First-principles data

Y5AgSe8 [I-4]; MS2; strong optical absorption onset E_onset at 10 μm⁻¹ 2.396 eV; spectral reflectance at 589 nm 33.54 %; real part of the complex refractive index at 589 nm 3.747; imaginary refractive index (589 nm) 0.134; real part of the complex refractive index at 193 nm 1.891; imaginary refractive index (193 nm) 1.975